First-principles data

At the AM05 level, tetragonal Cu$_{2}$In (P4/nmm) shows a volume of 15.4 Å³/atom.